Simulation summary

r²SCAN+rVV10 predicts that a shorted capacitor of wurtzite AlN (0001) between Hf-ended HfN(111) electrodes (8 cation planes thick, rock-salt HfN strained to fit the film, abrupt single-domain model, planes counted from the interface that the polarization points away from) (remark: not checked against measurements) has an average Bader charge of the cations in cation plane 7 of 2.40 e and an average Bader charge of the cations in cation plane 8 of 1.54 e.
DFT-r2SCAN gives Ga2O3 in #12 (β-gallia-type structure, axes b < c < a, β = 104°, in tension along [101], other stresses relaxed) a tensile Cauchy stress σ at a strain of 1% of 1.40 GPa, a tensile Cauchy stress σ at a strain of 2.5% of 3.46 GPa, a tensile Cauchy stress σ at a strain of 5% of 6.84 GPa, a tensile Cauchy stress σ at a strain of 7.5% of 9.87 GPa, a tensile Cauchy stress σ at a strain of 8.8% of 11.2 GPa and a tensile Cauchy stress σ at a strain of 10% of 12.1 GPa.
scalar-relativistic r²SCAN predicts that a single gas-phase pair of neutral Cu and Pb atoms (lowest electronic state found, spin-unrestricted) has a net number of unpaired electrons at 0.9 Å of 1, a net number of unpaired electrons at 1 Å of 1, a net number of unpaired electrons at 1.1 Å of 3, a net number of unpaired electrons at 1.2 Å of 3, a net number of unpaired electrons at 1.3 Å of 3 and a net number of unpaired electrons at 1.4 Å of 3.
DFT-PBEsol predicts that the O interstitial in Ag in #225 (remark: not checked against measurements) has a relative formation energy of O (most stable site = 0) of 0.00 eV.